DFT results

Within r2SCAN, IrRhSi [F$\bar{4}$3m] is found to have a volume of 14.6 Å³/atom.
Cr$_{2}$MoV [Fm$\bar{3}$m] was studied in r2SCAN, where its volume equals 13.2 Å³/atom.